DFT results

## SnSiO4 (space group Pc)
r2SCAN results
unit cell dimension a: 5.261 Å
b-axis lattice constant: 7.659 Å
c-axis lattice parameter: 4.908 Å
volumetric mass density: 3.544 g/cc
mean NN distance: 1.725 Å
lattice parameter β (conventional cell): 92.57 °